Calculated properties

- YSc3C3(11-20) surface in R3c: DFT (r2SCAN) surface energy σ 2.1 J/m^2
- BiB2AsO6(11-1) surface in P1: DFT (r2SCAN) surface energy σ 0.6 J/m^2
- NaMg2GaTe4 in I-42m, (101) surface: r²SCAN+rVV10 (remark: perhaps lowered by a distortion) surface energy σ 0.4 J/m^2
- Cs2PdTe2(210) surface in Pmmn: r²SCAN+rVV10 surface energy σ 0.4 J/m^2